Computed values

| Compound | Symmetry | System | Functional | Remark | Result |
|---|---|---|---|---|---|
| MgCu2-type BaPd2 | - | substitutional lithium impurity at the palladium site, site fraction 1/16 | MACE-MPA-0 (machine-learned potential) | - | ΔE_sub 0.47 eV |
| HfZr2TiSi4 | No. 6 | substitutional niobium impurity at the zirconium site (site 4 of 4), 12.5% Nb doping | r2SCAN meta-GGA | - | lattice parameter a 6.825 Å; b lattice parameter 3.742 Å; cell length c 10.41 Å; average nearest-neighbor distance at the 7-coordinate dopant site 2.728 Å; relative change in mean atomic volume -0.983 % |
| LiScS2 | No. 166 | substitutional phosphorus impurity at the sulfur site, site fraction 1/26 | AM05 | doubtful: the moment doesn't fit the electron count, so bands are partly filled on this k-mesh | net μ_spin per cell 0.791 μB; maximum local spin moment 0.244 μB |
| Al4PAs3 | No. 160 | substitutional oxygen impurity at the phosphorus site, site fraction 1/4 | r2SCAN meta-GGA | doubtful: the moment doesn't fit the electron count, so bands are partly filled on this k-mesh | net μ_spin per cell 0.781 μB; maximum local spin moment 0.108 μB |
| GaAl4P5(100) slab | No. 44 | 5.8 Å thick | DFT (PBEsol) | - | VBM depth below vacuum 5.57 eV |
| lutetium pyrosilicate (Lu2Si2O7) | No. 12 | (110) slab, 16.0 Å thick | PET-OMat-S (machine-learned potential) | - | surface energy σ 0.97 J/m2 |
| Pb2SnSe3 | No. 10 | neutral vacancy on the selenium sublattice (site 4 of 4), supercell size: 24 atoms | rSCAN | - | calculated highest occupied to lowest unoccupied eigenvalue gap 0.000 eV |
| cobalt disilicide (CoSi2) | - | film, in (110) orientation,, about 8 Å thick, with tungsten in place of the outermost silicon | DFT-LDA | - | net magnetic moment μ 0.00 μB/atom |
| MnFePdNi | P4mm | (110) surface, 3.8 Å film | r2SCAN meta-GGA | - | work function Φ 4.47 eV |
| rock-salt NbC | Fm-3m | - | DFT (PBE) | - | density of states within about 0.2 eV of the Fermi energy 0.371 states/eV per atom; mean Fermi speed 8.022 10⁵ m/s |
| InGaP2 | No. 156 | neutral vacancy on the phosphorus sublattice (site 1 of 6), supercell size: 36 atoms | r²SCAN+D3(BJ) | doubtful | net μ_spin per cell 0.391 μB; maximum local spin moment 0.046 μB |
| W3MoSe6Te2 | No. 25 | substitutional iodine impurity at the tellurium site, site fraction 1/4 | PBE+D3(BJ) | - | lattice parameter a 3.328 Å; b lattice parameter 13.11 Å; cell length c 5.755 Å; relative change in mean atomic volume -0.426 % |
| Ta3Nb3As5P | No. 8 | - | DFT (PBEsol) | - | formation energy per atom -0.73 eV/atom |
| ZrTi4N5 | No. 166 | - | SevenNet-0 (machine-learned potential) | - | Hill shear modulus 127.1 GPa; VRH Young's modulus 330.1 GPa; elastic stiffness c11 435.6 GPa; elastic stiffness c12 177.5 GPa; elastic stiffness c13 211.9 GPa; elastic stiffness c33 379.6 GPa |
| MoAl5 | No. 167 | neutral vacancy on the aluminum sublattice (next to 9 Al and 3 Mo), supercell size: 48 atoms, chemical potential limit: Al-rich | PET-OMAD-S (machine-learned potential) | - | formation energy E_f 1.41 eV |
| Mo4Se4TeS3 | No. 8 | neutral antisite sulfur on the selenium sublattice (site 3 of 4), supercell size: 24 atoms | PBE+D3(BJ) | - | mean radial shift ⟨Δr⟩ of the defect's first neighbours (negative if inward) -0.021 Å; greatest distance moved by any host atom 0.022 Å |